Calculated properties

Calculations on the (11-20) surface of Si2CGe in R3m (8.4 Å film) with PET-MAD-S 1.6 (machine-learned potential) yield a surface energy of 0.64 J/m2.